We ran r2SCAN meta-GGA on tetragonal manganese nitride Mn$_4$N$_3$(110) (P4/mmm) (remark: on (110), next to Mn) and found that its dissociative adsorption barrier of gas-phase H$_2$ (r2SCAN) is 0.506 eV, its H$_2$ dissociation TS energy (r2SCAN) is 0.51 eV and its r2SCAN dissociative adsorption energy of H$_2$ (adjacent fragments) is -0.10 eV.
When the (103) surface of MgIn2 (I4/mmm) is calculated with r2SCAN meta-GGA (remark: on (103), next to In and Mg), the dissociative adsorption barrier of gas-phase H$_2$ (r2SCAN) is 1.109 eV, the r2SCAN dissociative adsorption energy of H$_2$ (adjacent fragments) is 0.54 eV and the H$_2$ dissociation TS energy (r2SCAN) is 1.11 eV.